First-principles data

orthorhombic Sr4Pd4SbAs3 in Imm2 was studied in r2SCAN (remark: doubtful), where its density of states within about 0.4 eV of the Fermi energy equals 0.568 states/eV per atom.
beta-cristobalite SiO2 in I-42d (+2% uniaxial strain along [110], other dimensions held) was studied in non-SCC DFTB (tight binding), where its total energy per atom referenced to zero strain equals 0.985 meV per atom and its uniaxial normal stress (compression negative) equals 1.119 GPa.
Within PBEsol, Ba3SeO6 in R-3 is found to have an elastic stiffness constant C44 of 41.41 GPa, a Poisson's ratio (Hill) of 0.390, a longitudinal acoustic velocity (polycrystalline average) of 4.714 km s⁻¹, a transverse acoustic velocity vT in polycrystalline form of 2.005 km s⁻¹ and a Debye characteristic temperature from elastic data of 270.4 K.
Mg3PBr3 in Pm (on the lattice of Mg3PCl3) was studied in PBEsol+D3(BJ), where its theoretical band gap Eg equals 1.91 eV.